1. corundum Al2O3, diffusion of Al-site La via Al vacancies, -3 charge state: RPA+ on r2SCAN's orbitals (remark: The lowest form has the vacancy as far from the guest as the definition allows, so they may repel, and be kept together only by the definition; this method missed its lab check) 3D migration barrier 2.84 eV
2. Al3 Fe1 (101) surface [P4_2/mnm], top layer Al, then Al and Al, from the bulk band edges: HSE06 ionization energy 4.18 eV
3. Sn6SiO8 [P63mc], (10-10) surface, ending in Sn over O: r2SCAN height of occupied surface states above the valence-band maximum (VBM) 0.27 eV, mean in-plane tensile surface stress -0.8 N/m
4. hexagonal La2O3 [P-3m1], nearest-neighbor V_La–Ge_La pair: HSE06 (remark: Ge_La–v_La can rearrange into a lower defect) complex binding energy for (Ge_La–V_La)[2-] formed from Ge_La[1+] + V_La[3-] (positive if bound) 0.79 eV